First-principles data

| formula | symmetry | method | remark | E_form [eV per atom] |
|---|---|---|---|---|
| Ni2CuTi | I4/mmm | HSE06 | doubtful: it includes the strain energy of another functional's geometry | -0.3 |